Pr3Ni6Ga2 (Im-3m): theory against experiment

Lattice constant a
- calculated, PBE: 9.086 Å
- measured: 9.046 Å (Ce3Ni6Si2 type)